DFT results

Within PBE0, a vanadium-on-Mo substitution in MoO₆W (P4mm) (1 in 4) is found to have a calculated widest gap near the Fermi level of 1.039 eV and a calculated gap between filled and empty levels of 0.000 eV.

An isolated sheet of GeMgO₆Ti₂ was studied in PBE (remark: doubtful: it includes the strain energy of another functional's geometry), where its energy of mixing from GeTiO3 and MgTiO3 as such sheets equals -33.05 meV/atom.

The (001) surface of orthorhombic NiGe (Pnma) (8.6 Å film) was studied in r2SCAN, where its work function equals 4.62 eV.

As measured, Te (hexagonal, P3121) has a work function of 4.95 eV. Within PBE, a t-tellurium(0001) slab (9.9 Å film) is found to have a work function of 4.58 eV.

The (11-20) surface of InPbTe2 (R-3m) (9.0 Å film) was studied in PBE, where its work function equals 4.33 eV.

An isolated sheet of HfSSe₂TeZr was studied in HSEsol (remark: doubtful: it includes the strain energy of another functional's geometry), where its energy of mixing from Hf2SSe2Te and Zr2SSe2Te as such sheets equals 0.140 meV/atom.

Within PBEsol, a PtRu(100) slab (Pmn2₁) (6.8 Å film) is found to have a density of states within about 0.2 eV of the Fermi level of 1.477 states/eV per atom.

NbO₄V (Pmma) was studied in r2SCAN (remark: doubtful: it includes the strain energy of another functional's geometry), where its energy of formation equals -2.60 eV per atom.

B₈HfNbTaTi (Pmmm) was studied in SevenNet-0 (machine-learned potential), where its shear modulus (Hill average) equals 100.6 GPa, its Young's modulus (Hill average) equals 268.7 GPa, its highest zone-centre vibration of the computed cell equals 722.8 cm⁻¹ and its energy of mixing from Ti2TaNbB8 and Hf2TaNbB8 in the Pmmm structure equals 0.830 meV/atom.

Within PBEsol, the (010) surface of MgCd2Te3 (Imm2) (13.7 Å film) is found to have an electron affinity of 3.96 eV.

Within PBEsol, a HfS₄Zr(010) slab (P2₁/c) (6.3 Å film) is found to have a mean distance to the nearest neighbour of 2.423 Å, a distance between the film's outermost nuclei of 5.394 Å and a shortest distance between two atoms of 2.414 Å.

Within PET-OMat-S (machine-learned potential), CoNi₂Pt₃ (P4/mmm) (remark: without LO-TO splitting) is found to have a top optical phonon of 234 cm⁻¹.

Within r2SCAN+D3(BJ), an isolated sheet of S₄SnZr (P2/m) (3 layers) is found to have an electron affinity of 6.37 eV.

The (010) surface of Sr₂ZnWO₆ (strontium zinc tungstate) (P2₁/c) (5.7 Å film) was studied in PBEsol, where its calculated band gap equals 2.99 eV.

The neutral point defect V_Ga (site 6 of 6) in AsGa₂P (Pm) (24-atom cell) was studied in r2SCAN, where its mean outward shift of the defect site's first shell of neighbours equals -0.056 Å and its largest shift of a host atom equals 0.109 Å.

The point defect Cr_Ge in ilmenite-type zinc metagermanate (25% Cr) was studied in PBEsol+U, where its net spin moment of the cell equals 2 μB and its largest spin moment on one atom equals 2.420 μB.

The (110) surface of HfTiNi2Sn2 (Pmn21) (3.8 Å film) was studied in WC, where its electron affinity equals 3.99 eV.

HfTiNbVO8 (Pm) was studied in r2SCAN (remark: doubtful: it includes the strain energy of another functional's geometry), where its energy of formation equals -3.20 eV per atom.

Experiment gives CdTe (phase not stated) an ionisation energy of 5.78 eV (photothreshold). Within HSE06@PBE, a hexagonal cadmium telluride(10-10) slab (7.9 Å film) is found to have an ionization potential of 5.69 eV.

Within PBEsol, an AlAs₃GaIn(11-20) slab (P3m1) (10.3 Å film) is found to have an ionization potential of 5.06 eV.

Within LDA, Ge₄SSeTe₂ (P2₁/m) is found to have a volume of 23.0 Å³ per atom.

a CsCl-type TiZn(110) slab (10.9 Å film) was studied in PET-MAD-S 1.6 (machine-learned potential), where its surface energy equals 2.02 J/m².

Pd₂Se₃Te (P2₁) was studied in MACE-MPA-0 (machine-learned potential), where its shear modulus (Hill average) equals 22.02 GPa, its Young's modulus (Hill average) equals 59.09 GPa, its highest zone-centre vibration of the computed cell equals 163.5 cm⁻¹, its energy of mixing from PdSe2 and PdTe2 in the Pa-3 structure equals 2.056 meV/atom, its Poisson's ratio (Hill average) equals 0.342 and its longitudinal speed of sound in a polycrystal equals 3.519 km/s.

Within PBEsol, AlGe₂Si₁₃ (P1) (close pair) (remark: doubtful) is found to have a net spin moment of the cell of 0.142 μB and a largest spin moment on one atom of 0.013 μB.